First-principles data

rev-vdW-DF2 with HSE06 band edges gives interstitial Au in 1T-HfS2 (space group P-3m1) (with the pure elements as reservoirs) (remark: a lower state may be missing; not checked against measurements) a defect formation energy E^f for a mid-gap Fermi level of 0.87 eV and a thermodynamically stable charge state at EF = E_VBM + Eg/2 of 1 e.
rev-vdW-DF2//r2SCAN+rVV10 predicts that the removal of one surface atom as NbBr5(g) on Br-covered Nb(110) at a coverage of 13.0 Br atoms/nm², starting from the clean surface (A = 0.92 nm² per surface cell) (remark: not checked against measurements; a rebuilt layer, which a real surface needn't reach; an upper bound) has an E_rem, lowest value among the sites found, any ligands sourced from the surface of 0.60 eV.
r2SCAN+rVV10//rev-vdW-DF2 gives CH₂C(CH)N adsorbed on Al/Cu-terminated θ-CuAl₂(101) (remark: the same calculation in rev-vdW-DF2 missed its lab check) a ΔEf (vs. CH₄(g), NH₃(g), H₂(g)) of 3.53 eV.
r2SCAN with HSE06 band edges gives Sr on B's site in zinc-blende BP (space group F-43m) (remark: not converged with the cell's size; this method missed its lab check on levels) a zero-phonon line energy E_ZPL for capture of a hole by the defect with charge -1 of 1.17 eV.